InAlSe3 (R3m)
functional: r²SCAN+D3(BJ)
calculated direct band gap: 1.562 eV

Au3Sb2 (R-3m), As substituting for Sb, 1 in 14
functional: PBEsol
substitution energy: 0.39 eV

CaZrNi2Sb2(11-20) (R3m), 8.7 Å film
functional: r²SCAN+rVV10
E_vac − E_VBM: 3.85 eV

ordered In0.625Ga0.375N (Pm)
functional: TASK
calculated largest energy gap near the Fermi level: 1.058 eV
calculated electronic gap between occupied and empty levels: 1.058 eV

CoMn (Pm-3m)
functional: rMS-RPBEl
magnetic moment per atom: 2.03 μ_B/atom

FePt6Cu (P4/mmm), Co_Fe defect, 1 in 4
functional: r²SCAN
lattice parameter along the a axis: 3.878 Å
c-axis lattice parameter: 7.719 Å
mean distance between the dopant and its 12 nearest neighbours: 2.735 Å
relative change in mean atomic volume: -0.191 %

AuCu4(110) (I4/m), 12.4 Å film
functional: PBEsol
density of states within about 0.2 eV of the Fermi energy: 0.349 states/eV per atom

ordered Cd0.2Zn0.8Te(100) (I-4), 14.6 Å film
functional: HISS+SOC
calculated direct band gap: 2.215 eV

YAgSeTe (Cmm2), neutral Ag-on-Y antisite (next to 4 Se and 2 Te), 32-atom cell
functional: r²SCAN
mean radial shift ⟨Δr⟩ of the defect's first neighbours (negative if inward): -0.012 Å
maximum displacement of a host atom from its unrelaxed position: 0.139 Å

KAu3Sn3 (Pmmn), (010) surface, 11.5 Å film
functional: LDA
surface energy: 0.89 J m⁻²

SrAgTeF(100) (P4/nmm), 4.3 Å film
functional: HISS
calculated direct band gap: 1.818 eV

MoVC2, (10-10) surface slab, about 10 Å thick, with Ge for the outermost C
functional: PBEsol
density of states within about 0.2 eV of the Fermi energy: 0.817 states/eV per atom

SrNiSi3 (I4mm), Ge_Si defect (5-fold site), 1 in 27
functional: PBEsol
density of states within about 0.4 eV of the Fermi energy: 0.317 states/eV per atom

Ca3Mg4(0001) (P63/m), 8.2 Å film
functional: TM
remark: doubtful: it includes the strain energy of another functional's geometry
surface energy: 0.68 J m⁻²

Mg5Zn7Ge6O24 (P1)
functional: r²SCAN
ΔE_f: -2.06 eV/atom

MgHfAs2(11-20) (R3m), 5.7 Å film
functional: PBEsol
density of states within about 0.2 eV of the Fermi energy: 0.434 states/eV per atom

MgSc2Sn2(100) (P4/mbm), 7.4 Å film
functional: PBEsol
surface energy: 1.21 J m⁻²

CsMg4As3 (P4/mmm)
functional: r²SCAN
lattice parameter along the a axis: 4.470 Å
c-axis lattice parameter: 10.82 Å

Cu3Au-type CrPt3, Co_Cr defect, 1 in 8
functional: r²SCAN
lattice parameter along the a axis: 3.892 Å
mean distance between the dopant and its 12 nearest neighbours: 2.752 Å
relative change in mean atomic volume: -0.138 %

CaMg5Ga2 (Immm), Cd_Ga defect, 1 in 6
functional: PBEsol
density of states within about 0.4 eV of the Fermi energy: 0.346 states/eV per atom

InGaPSb (P3m1)
functional: r²SCAN
density of states within about 0.4 eV of the Fermi energy: 0.128 states/eV per atom

InGa3Al2P6 (C2)
functional: PBEsol
hole effective mass (harmonic mean over directions): 0.248 m_e
Hill-averaged shear modulus G_H: 46.05 GPa
aggregate Young's modulus Y (VRH): 116.4 GPa
Poisson's ratio (Voigt–Reuss–Hill average): 0.264
Vickers hardness (empirical model): 6.954 GPa

Zr2Pd2Ag2InAl (P-4m2)
functional: PBEsol
density of states within about 0.4 eV of the Fermi energy: 0.421 states/eV per atom

InGa3Al4Sb7As (P1)
functional: HSE06
volume: 29.0 Å³ per atom

In2SiS2Se (P-1), free-standing 2D crystal, 1 layer
functional: r²SCAN+rVV10
cleavage energy: 0.37 J m⁻²

KRb3CdP2 (R3m)
functional: r²SCAN
volume: 39.5 Å³ per atom

TiCu3 (P63/mmc), (0001) surface, 8.3 Å film
functional: PBEsol
surface energy: 1.97 J m⁻²

NbPd4(100) (I4/m), 12.5 Å film
functional: HSE06
density of states within about 0.2 eV of the Fermi energy: 0.407 states/eV per atom

NbIrCuAl (F-43m), In_Al defect, 1 in 8
functional: HSE06
calculated largest energy gap near the Fermi level: 0.507 eV
calculated electronic gap between occupied and empty levels: 0.507 eV

Co3PdNi2 (P4/mmm), (110) surface, 3.5 Å film
functional: PBEsol
vacuum work function: 4.92 eV

Ca2PtAu (P4/mmm)
functional: HSE12s
density of states within about 0.4 eV of the Fermi energy: 0.363 states/eV per atom

V6GeSb (Pm-3), Zn substituting for Ge, 1 in 4
functional: SevenNet-0 (machine-learned potential)
substitution energy: 1.08 eV